AgAuLi2Sn2 (P-6m2), +2% biaxial strain in the (0001) plane | RPBE+D3 | density of states within about 0.2 eV of the Fermi energy: 0.292 states/eV per atom | total energy per atom referenced to zero strain: 7.137 meV/atom | ⟨σ_∥⟩ (tension positive): 2.503 GPa
ferroelectric lithium metatantalate, -1% uniaxial strain along [11-20] | PBEsol | calculated smallest valence-to-conduction band gap at the same k-point: 3.711 eV; vs measured: unstrained LiTaO3 (R3c): smallest direct gap 4.9 eV (298 K)